Computed values

* NbSe₂Br₂ (space group C2/m), +2.4% biaxial strain in the (001) plane: LDA conduction-band effective mass 0.52 m0
* KNbO3 (space group Pm-3m), +2% biaxial strain in the (001) plane, other dimensions held: HSE06@PBE calculated direct gap Eg,dir 3.952 eV
* β-trisilicon tetranitride (space group P6₃/m): PBEsol conduction-band effective mass 0.50 m0 [observed: Si3N4 (amorphous): electron mass = 0.5 m_e (film, approximate value)]
* K₂TeCl₃I₃ (space group R3m): PET-OMat-S (machine-learned potential) (remark: without LO-TO splitting) highest Γ-point phonon frequency 229 cm-1
* Co3Ni3Cd2C2 (space group P4mm): LDA DOS near EF (about ±0.2 eV) 0.733 states/eV per atom, largest atomic spin magnetic moment 0.001 μB
* VGeO₄ (space group Cmmm): PBE E_form -1.97 eV atom⁻¹
* ordered MnNi₂In₀.₅Ga₀.₅ (space group R3̄m): PBEsol mean atomic volume 12.4 Å³/atom
* Ni3Cu3Al2 (space group P-4m2), -1.5% biaxial strain in the (110) plane, other dimensions held: PET-OMat-S (machine-learned potential) ΔE vs. the undeformed cell 6.185 meV/atom, average in-plane stress (tensile positive) -5.848 GPa